When a thallium atom occupying a lead lattice site in Pb2FeNbO6 in I4/mmm, no. 139 (1 in 6) is calculated with PBEsol (remark: not the ground state; doubtful), the net spin magnetisation per cell is 12.76 μ_B.
We ran MS-B86bl on neutral vanadium on the tantalum site in Ta2VW3 in P4/mmm, no. 123 (24-atom cell) and found that its average DOS within approximately ±0.4 eV of the Fermi level is 0.810 states/eV per atom.
We ran MACE-MPA-0 (machine-learned potential) on RbAlSbH in R3m, no. 160 (remark: without LO-TO splitting) and found that its highest optical phonon frequency at Γ is 1496 cm⁻¹.
When a sheet of Hf2S3Se in P21/m (1 layer) is calculated with MGGAC (remark: doubtful), the electron affinity χ is 5.23 eV.